DFT results

HSE06 gives CdSn2O2Cl2 (C2/m) a computed smallest direct gap of 3.093 eV.
GW (G0W0 from PBEsol) predicts that SrTaNO2 (Ima2) (-4.5% equibiaxial strain in (001)) has a computed band gap of 1.80 eV. In the lab, unstrained SrTaNO2 (I4/mcm) shows a band gap of 2.1 eV.
PBEsol gives NaBaCdSb (P4/nmm) (remark: without LO-TO splitting) a highest zone-center phonon of 142 cm⁻¹.
rVV10 gives PtTaNbTe6 (Cm) (-3% equibiaxial strain in (001)) a density of states within about 0.2 eV of the Fermi level of 0.220 states/eV per atom, an energy relative to the unstrained cell of 12.72 meV/atom and a mean in-plane stress, positive in tension of -2.586 GPa.
PBEsol gives Fe13Ga3 (Amm2) (at 10 GPa) a magnetic moment of 1.63 μB per atom.
sX-LDA predicts that TiFeN (P4/nmm) (moments alternating up-down-up-down) has a magnetic moment of 0.00 μB per atom.
rev-vdW-DF2 predicts that LuSe5 (Cmcm) (+1.5% biaxial strain in the (010) plane) has a volume of 27.1 Å³ per atom.
HSE06 gives Co3Fe (Pmmn) (remark: doubtful: it includes the strain energy of another functional's geometry) a formation energy of 0.03 eV per atom.